Computed values

formula  system  method  remark  N height above the topmost atoms of the clean surface [angstrom]  r(N–nearest Al) [angstrom]  r(N–nearest Ir) [angstrom]  AIM atomic charge q_N [e]
N at a subsurface interstitial site of the Al/Ir-terminated IrAl(110) surface  N coverage of 2.0 atoms/nm², most favorable site 2.15 to 4.3 Å beneath the surface  rev-vdW-DF2  a whole plane shifted sideways, so it may depend on the slab's size  -2.96  1.89  1.99  -1.72